Computed values

Within PBE0-D3(BJ)/SMD//B3LYP-D4, Si-N bond breaking in silicon nitride (modeled by the cluster Si(NH2)(OH)2-NH2) by an aqueous etchant of HF plus H3PO4 (with 3 extra water molecules treated explicitly, 1 mol L⁻¹ preassembled etchant, via an associative pathway) (remark: this method missed its lab check) is found to have a free energy of the pre-reaction complex with respect to the isolated reactants at 25 °C of -19.1 kJ mol⁻¹, an activation free energy from the separated reactants to the first transition state (Si–O bond formation) at 25 °C of -3.1 kJ mol⁻¹, a Gibbs free energy of the first intermediate (adduct) relative to the separated reactants at 25 °C of -80.2 kJ mol⁻¹, a G_rel of TS2 (Si–F forming, 2 × H transfer, 25 °C, zero at isolated reactants) of -30.9 kJ mol⁻¹, a Gibbs free energy of the second intermediate (adduct) relative to the separated reactants at 25 °C of -98.6 kJ mol⁻¹ and a Gibbs energy ΔG of the Si–O bond-breaking transition state TS3 at 25 °C referenced to infinitely separated reactants of -41.4 kJ mol⁻¹. tetragonal Hf0.5Zr0.5O2:Ca,Ta (P42/nmc, 6.25% Ca and 12.5% Ta relative to all cations) (fully relaxed Hf13Zr13Ta4Ca2O64 supercell, one special quasi-random structure) was studied in r2SCAN+rVV10 (remark: the tetragonal cell is distorted, and is tetragonal only on average), where its average Born effective charge of Ta equals 6.25 e, its average Born effective charge of Hf equals 5.27 e, its average Born effective charge of Zr equals 5.37 e, its average Born effective charge of Ca equals 2.54 e and its average Born effective charge of O equals -2.63 e. Within r2SCAN on r2SCAN+rVV10 geometries, a Si atom (in Cl3Si; bonded to 3 Cl, and to O of the surface) of the adsorbed product of the step Si2Cl6 → SiCl3* + SiCl3* (SiCl3 = trichlorosilyl) on O(2×2)/Ru(0001) surface with hcp-site O at 1/4 ML coverage (θ = 0.99 nm⁻²) (remark: the product may have lower forms) is found to have a Bader atomic charge q(Si) in the electronic ground state of 2.96 e, a final-state partial charge on Si from Bader analysis, including the charge of the core hole of 2.42 e and an adsorbate's uptake of Bader electrons in response to core ionisation (overstates the charge transfer) of 0.83. H bulk diffusion in W (bcc) was studied in r2SCAN (remark: this method missed its lab check), where its migration barrier of interstitial H equals 0.22 eV.